{"compound": "Mg2HgSe3", "space_group": "#9", "system": "Li_Mg, under growth conditions most conducive to the defect, on the 4a site at (0.0, 0.25, 0.5)", "method": "r2SCAN+rVV10 with HSE06 band edges", "E_form (EF at midgap) [eV]": 0.37}
{"compound": "Pt2NiGe", "space_group": "Fmmm", "system": "(010) surface, ending in Ni over 2 Pt and, on the other side, ending in Pt2Ge2 over Ni", "method": "r²SCAN", "averaged surface energy E_surf [J/m2]": 1.96, "mean direction-averaged surface stress (tensile positive) [N/m]": 2.7}